Compound  Symmetry  Functional  net magnetic moment μ [Bohr magnetons per atom]
barium zirconium fluoride (BaZrF<sub>6</sub>)  Fm-3m, No. 225  r²SCAN  0.00
barium nitride (Ba<sub>2</sub>N)  P-3m1, No. 164  r²SCAN  0.00